Within r2SCAN meta-GGA, In3AlSb2As2 (space group C2) (+1.6% biaxial strain in the (100) plane, other dimensions held) is found to have an energy relative to the unstrained cell of 5.514 meV/atom and a mean in-plane stress, positive in tension of 1.787 GPa.
wurtzite indium nitride ((0001) in-plane biaxial strain of +1.5%) was studied in DFT (PBEsol), where its energy relative to the unstrained cell equals 4.937 meV/atom and its mean in-plane stress, positive in tension equals 3.622 GPa.
Within DFT (PBE), In₅Ba₆N (space group R-3c, no. 167) ((11-20) in-plane biaxial strain of -1.2%) is found to have an energy relative to the unstrained cell of 1.632 meV/atom and a mean in-plane stress, positive in tension of -0.533 GPa.
Within DFT (PBEsol), Hg₂SSe (space group P3m1, no. 156) ((0001) in-plane biaxial strain of +2.4%) is found to have an energy relative to the unstrained cell of 8.379 meV/atom and a mean in-plane stress, positive in tension of 2.064 GPa.
Within rigid-ion Morse (force field), Ti₃SrBa₂O₉ (space group Pmm2, no. 25) ([100] axis strained uniaxially by -1%) (remark: doubtful) is found to have an energy relative to the unstrained cell of 0.578 meV/atom and a uniaxial stress, positive in tension of -1.476 GPa.
InMn₃Ti₃Sb (space group Amm2, no. 38) ((001) in-plane biaxial strain of +2.4%) was studied in PET-OMat-S (machine-learned potential), where its energy relative to the unstrained cell equals 9.909 meV/atom and its mean in-plane stress, positive in tension equals 3.931 GPa.
Within GFN1-xTB (tight binding), AlGa₃P₄ (space group Pmm2, no. 25) (+2.25% [100]/[010] shear strain) is found to have an energy relative to the unstrained cell of 0.911 meV/atom and a shear stress of 0.592 GPa.
Within DFT (PBEsol), Ga₆InSb₇ (space group Imm2, no. 44) ([010] axis strained uniaxially by -0.75%) is found to have an energy relative to the unstrained cell of 0.440 meV/atom and a uniaxial stress, positive in tension of -0.581 GPa.